When Ar trapped at a vacancy of N in TiN [Fm-3m] (Ar next to 6 Ti and 12 N) is calculated with DFT-r2SCAN (remark: not checked against measurements; the small cell strains the interstitial, raising its energy), the binding energy E_b between the vacancy and the Ar interstitial (zero-point vibrations omitted, positive if binding is favourable) is 6.62 eV and the ZPE-corrected binding energy of interstitial argon to the vacancy (positive for attraction) is 6.63 eV.
We ran r2SCAN+rVV10 on rescaled r2SCAN geometries on Ar bound to the Sc vacancy in cubic Al3Sc [Pm-3m] (Ar at a site neighboring 12 Al) (remark: not checked against measurements; the small cell strains the interstitial, raising its energy) and found that its binding energy E_b between the vacancy and the Ar interstitial (zero-point vibrations omitted, positive if binding is favourable) is 4.04 eV and its vacancy trap binding energy for the argon interstitial (attraction positive, r2SCAN ZPVE included) is 4.03 eV.